Calculated properties

1. manganese atom replacing aluminum at the Σ3 [1-10](111) symmetric tilt grain boundary in RhAl of CsCl type, most open Al substitutional site, solute coverage 1/0.61 nm⁻²: DFT (r2SCAN) (remark: not checked against measurements) E_seg vs. substitutional solute in bulk RhAl (E_seg < 0: segregation favored) 0.12 eV
2. a-HfO2 slab with 6.7 surface OH per nm², reaction O-[C3H7Cl2Si]* + Hf(NMe2)4 → O-Hf(NMe2)3* + [C3H7Cl2Si]NMe2* (Hf(NMe2)4 = tetrakis(dimethylamido)hafnium) at a full inhibitor layer of trichloro(propyl)silane (bound by Si(nPr)Cl3 + H* → SiC3H7Cl2* + HCl; 2.5 per nm²), less one molecule per cell,, supercell area 1.19 nm², p_gas = 10 Pa: transition-state theory on HSE06-D3(BJ)//r2SCAN+rVV10 (remark: not checked against measurements; a by-product's leaving isn't counted; a higher saddle may lie on the way; an unconfirmed saddle; one patch of a glass that a learned potential made; the product can fall back, so it assumes a further step that takes 1 s; with estimated vibrations) log10(r_net / s⁻¹) per site at 150 °C, competing reactions neglected -9.8, log10(r_net / s⁻¹) per site at 250 °C, competing reactions neglected -11.9, log10(r_net / s⁻¹) per site at 350 °C, competing reactions neglected -13.4
3. polar Pca2₁ phase of Hf0.5Zr0.5O2 with 6.25 cat.% Y and compensating vacancies on 1.56% of O sites, polar-phase (111) in-plane lattice, ε∥ = -1%, this phase in its lowest-energy epitaxial orientation, single quasirandom Hf15Zr15Y2O63 supercell: r2SCAN+rVV10 Bader charge of Y (average) 2.23 e, Bader charge of Hf (average) 2.73 e, Bader charge of Zr (average) 2.69 e, Bader charge of O (average) -1.36 e
4. bare (0001) face of ruthenium, reaction SiH3(NiPr2) → SiH2(NiPr2)* + H* (SiH3(NiPr2) = (diisopropylamino)silane) at a full inhibitor layer of butanethiol (bound by BuSH → C4H9S* + ½ H2; 5.7 per nm²), less one molecule per cell,, cell footprint 1.57 nm²: optB88-vdW//r2SCAN+rVV10 (remark: not checked against measurements; other bonds change too) final-state energy with products adsorbed, relative to reactants at infinite separation -0.86 eV
5. HfZrO4 [Pc], interstitial N, polar orthorhombic phase, Hf and Zr in alternate (001) planes, charge -2, spin 1/2, about C1 symmetry, nucleus: O with 1 Zr at 2.05 Å and 2 Hf at 2.06 to 2.19 Å, 2.44 Å from the atom with the most spin: hybrid DFT (HSE06) (remark: this charge is never the stable one) smallest-magnitude principal value of the ¹⁷O hyperfine tensor -12.0 MHz, intermediate-magnitude principal value of the ¹⁷O hyperfine tensor -12.2 MHz, ¹⁷O principal hyperfine coupling constant (largest in magnitude) -33.3 MHz, core contribution to the ¹⁷O Fermi contact term 5.38 MHz
6. zinc-blende BN, vacancy on the B sublattice (V(B)), ground-state structure at each charge state q: DD-r2SCAN (remark: not checked against measurements) ΔV_rel (q = -2, EF = EV) 2.6 Å^3, relaxation volume at charge -2, Fermi level at the bottom of the conduction band 1.4 Å^3, linear strain dependence of the formation energy under in-plane biaxial tension on (001), defect charge -2, Fermi level pinned at the valence band edge -105 meV/%, dE_f/dε for uniaxial stress ∥ [110] (ε > 0 in tension, q = -2, EF = E_VBM, min. over orientations) -84 meV/%, upper limit over orientations of the formation energy vs. tensile strain slope, uniaxial stress along [110], charge -2, Fermi energy at the valence band edge -22 meV/%
7. a-InGaZnO4 model prepared by cooling at 270 K/ps, O atom (bonded to 2 In and 2 Zn; 1.71 Å from the defect) at an O vacancy (charge +2; the missing O was bonded to 3 In and 1 Zn; nearest metals In at 1.8 Å, Zn at 2.2 Å, In at 2.4 Å, In at 2.6 Å and Zn at 3.3 Å): LAK on r2SCAN geometries (remark: such values missed their lab check; a learned potential made the glass; includes a lasting rearrangement of the glass) electric quadrupole coupling constant C_Q of the O-17 nucleus 3.03 MHz
8. SiOCH, modeled as methylated amorphous SiO2 with 2.8 Si-CH3 and 1.4 OH per nm², dichlorodimethylsilane adsorbed, supercell area 1.45 nm², p_gas = 10 Pa: transition-state theory on rev-vdW-DF2//r2SCAN+rVV10 (remark: not checked against measurements; one patch of a glass that a learned potential made; the slab may have a lower form) log10 of the equilibrium fractional coverage by the intact molecule at 250 °C, ignoring reactions -7.7
9. gaseous Hf(OMe)⁺, singlet, cation of: methoxohafnium: ωB97X-D3(BJ) Hirshfeld atomic charge of Hf 0.97 e, Hirshfeld charge of the OMe group 0.03 e
10. WO3(001) (monoclinic, clean surface), ordered monolayer of the thiol C12H23F3S (R-SH → RS* + H*, R = 12,12,12-trifluorododecyl, H* on a surface anion), 3.69 molecules/nm², 2 per cell: BEEF-vdW on rev-vdW-DF2 geometries (remark: this kind of calculation missed its lab check; such changes were mostly too negative; protons moved, so the layer isn't quite the equation's product) ΔWF upon coating (vacuum-level offset, band bending not included) 0.17 eV
11. N-for-O substitution at the (100)-plane 180° ferroelectric domain wall in o-phase (Pca2_1) Hf0.5Zr0.5O2, no sign change of the tetragonal order parameter at the wall, polar sheets in register, layer-by-layer cation order along c, charge -1 defect at (x, y, z) = (0.25, 0.25, 0.25) of the nonpolar parent cell, 4-fold O site, one every 51 Å² of wall, O remains in its metal tetrahedron during wall migration: HSE06 on r2SCAN+rVV10 geometries (remark: not checked against measurements; the fixed cell favours places midway through a step; depends on the cell's width; uncorrected for its images' field, which can attract the wall) ΔE‡ of the domain-wall step through the defect, easier direction 0.328 eV, Ea for the wall step through the defect, harder direction 0.339 eV, overall activation energy for the domain wall to cross the defect, easier direction 0.399 eV, overall activation energy for the domain wall to cross the defect, harder direction 0.414 eV
12. La3Ta2N6 [I4/mmm], crystal structure from r2SCAN: PBEsol + Boltzmann transport with a constant relaxation time (remark: the same calculation in r2SCAN missed its lab check on Hall coefficients for a constant mean free path; so anisotropic that a polycrystal's value can lie far from the mean) normal Hall coefficient at 295 K (low field along a, negative for n-type conduction) -7.04 ×10⁻¹⁰ m³/C, low-field ordinary RH (295 K, H ∥ c) -13.1 ×10⁻¹⁰ m³/C, ordinary ⟨RH⟩ (295 K, B → 0, orientation average) -9.04 ×10⁻¹⁰ m³/C
13. bare (111)-oriented Cu, band of the up-and-down vibration of H bonded to three Cu (one mode per cell) at the reacting site after the step aniline → NHPh* + H* (aniline dissociates at a bond to H), cell covering 0.9 square nanometres: DFT-PBEsol (remark: such values missed their lab check in r2SCAN+rVV10; the product may have lower forms) harmonic frequency ω 1089 cm-1
14. transition state of the first step in aqueous-phase In-P cleavage of the InP model compound In(OH)2(H2O)-PH2 by H2O, 4 further explicit waters, in pure water, hydrolysis; at this point: 3 H transfers: ωB97M-V/SMD//B3LYP-D4 In-P Wiberg bond order (bond to the leaving group) 0.71, intrinsic atomic orbital partial charge on the central indium atom 1.44 e, IAO atomic charge on the departing P atom -0.03 e
15. the reaction MoCl* + H* → Mo* + HCl* on Mo(111): harmonic transition-state theory on optB88-vdW//rev-vdW-DF2 (remark: the same calculation in rev-vdW-DF2 missed its lab check on barriers; freeing the products takes more than this barrier; the saddle is mainly another motion than the bond's breaking; a reactant or product has no intact minimum) log₁₀(k1/s⁻¹), forward step, per site with θ = 1 for each adsorbed reactant, T = 200 °C -13.4, log₁₀(k1/s⁻¹), forward step, per site with θ = 1 for each adsorbed reactant, T = 300 °C -8.6, log₁₀(k1/s⁻¹), forward step, per site with θ = 1 for each adsorbed reactant, T = 400 °C -5.2
16. gas-phase dissociative ionization e⁻ + W(NtBu)2(NMe2)2 → W(NtBu)2(NMe2) + NMe2⁺ + 2 e⁻: r2SCAN-D4//ωB97X-D3(BJ) (remark: not checked against measurements; a ground state's spin is unsure; the ion is taken intact, though it has a lower isomer) thermodynamic threshold energy at 0 K 12.14 eV